| Formula | Symmetry | System | Method | Remark | Result |
|---|---|---|---|---|---|
| rhombohedral perovskite LaNiO₃ | - | Pb(Ni), 1/8 substitution | r²SCAN+rVV10 | - | density of states within about 0.4 eV of the Fermi energy 0.245 states/eV per atom |
| Hf₃Nb₃TiC₇ | Cm, monoclinic | neutral V(C) (site 2 of 7), 42-atom supercell | GGA-PBEsol | - | density of states within about 0.4 eV of the Fermi energy 0.244 states/eV per atom |
| Au₄InSnSb₂ | I4/mmm, tetragonal | Pd(Au) (next to 2 In, 2 Sb and 2 Sn), 1/16 substitution | HSE | doubtful | density of states within about 0.4 eV of the Fermi energy 0.418 states/eV per atom |
| Ti₂AlC | R3̄m, rhombohedral | neutral V(Ti), 28-atom supercell | GGA-PBEsol | - | density of states within about 0.4 eV of the Fermi energy 0.532 states/eV per atom |
| Ba₃ZnInGe₂ | C2/c, monoclinic | - | LDA | - | density of states within about 0.4 eV of the Fermi energy 0.581 states/eV per atom |
| L10 CoPt | P4/mmm, tetragonal | Sc(Pt), 1/16 substitution | GGA-PBEsol | - | density of states within about 0.4 eV of the Fermi energy 1.178 states/eV per atom; spin polarisation of the electronic states near the Fermi level -55.76 %; total magnetic moment per cell 33.4 μ_B; maximum local spin moment 1.829 μ_B |
| Ta₄VB₆ | P2/m, monoclinic | - | OFR2 | - | density of states within about 0.4 eV of the Fermi energy 0.303 states/eV per atom |
| Fe5Si3 | P63/mcm | In substituting for Fe (15-fold site), 1 in 20 | HSEsol | - | density of states within about 0.4 eV of the Fermi energy 0.259 states/eV per atom; spin polarisation of the electronic states near the Fermi level -26.58 %; maximum local spin moment 2.666 μ_B |
| MgRh₄Zn₂Ge | P4/mmm, tetragonal | neutral V(Ge), 32-atom supercell | GGA-PBEsol | - | density of states within about 0.4 eV of the Fermi energy 0.551 states/eV per atom |
| Zr4RuN2 | Cmcm | F substituting for N, 1 in 8 | r²SCAN+SOC | - | density of states within about 0.4 eV of the Fermi energy 0.464 states/eV per atom |
| ScPt₂Ag | I4/mmm, tetragonal | Zr(Sc), 1/8 substitution | r²SCAN | - | density of states within about 0.4 eV of the Fermi energy 0.333 states/eV per atom |
| Y2MnNi4P3 | P-4m2 | Re substituting for Mn, 1 in 4 | r²SCAN | - | density of states within about 0.4 eV of the Fermi energy 0.542 states/eV per atom; spin polarisation of the electronic states near the Fermi level 7.41 %; total magnetic moment per cell 12.22 μ_B; maximum local spin moment 3.699 μ_B |
| Y₆CuBi₂ | P31m, trigonal | neutral Biᵢ, 27-atom supercell | r²SCAN | doubtful: two programs disagree under PBEsol | density of states within about 0.4 eV of the Fermi energy 0.758 states/eV per atom; total magnetic moment per cell 10.66 μ_B; maximum local spin moment 0.477 μ_B |
| InAl₅N₃P₃ | P3m1, trigonal | Sb(P) (next to 3 Al and 1 In), 1/12 substitution | GGA-PBEsol | - | density of states within about 0.4 eV of the Fermi energy 0.137 states/eV per atom |
| C15 TiCr₂ | - | Si(Ti), 1/8 substitution | GGA-PBEsol | - | density of states within about 0.4 eV of the Fermi energy 0.686 states/eV per atom |
| MgHfPt₂Bi₂ | Fdd2, orthorhombic | - | GGA-PBEsol | - | density of states within about 0.4 eV of the Fermi energy 0.147 states/eV per atom |